Computed values

Formula  Symmetry  Case  Functional  Remark  ΔE_sub [eV]
Mg2ZnO3  P-3m1  copper-for-zinc substitution, 1-in-6 replacement  PBEsol  -  2.23
δ-MoN  P63mc  Ti substituting for Mo (site 1 of 2), 1 in 16  PET-OMAD-S (machine-learned potential)  -  -2.36
SnSi7  P3m1  aluminum-for-tin substitution, 1-in-4 replacement  PET-OMat-S (machine-learned potential)  -  -0.24
rhombohedral perovskite KNbO3  -  calcium-for-potassium substitution, 1-in-7 replacement  PET-OMat-S (machine-learned potential)  -  -1.86
Sr2ZrTiO6  I4/m  chlorine-for-oxygen substitution (6-fold site), 1-in-24 replacement  MACE-MPA-0 (machine-learned potential)  -  2.91
NaCl-type HfC  -  silicon-for-carbon substitution, 1-in-27 replacement  r2SCAN+D3(BJ)  -  3.32
HfSeTe  -  S substituting for Se in a sheet, 1 in 12  PBEsol  -  -0.42
zinc-blende CdSe  -  tellurium-for-selenium substitution, 1-in-16 replacement  PBE+D3(BJ)  doubtful: it includes the strain energy of another functional's geometry  0.49
InAs  Pa-3  zinc-for-indium substitution, 1-in-16 replacement  PBEsol  -  0.27
PbFCl-type ZrOS  -  scandium-for-zirconium substitution, 1-in-8 replacement  r²SCAN  -  1.15
Mg2GaAl3O8  C2/m  sodium-for-magnesium substitution, 1-in-4 replacement  PW91  doubtful: it includes the strain energy of another functional's geometry  4.79
GeSi5  C2/m  phosphorus-for-silicon substitution (site 2 of 5), 1-in-30 replacement  PET-OMAD-S (machine-learned potential)  -  0.07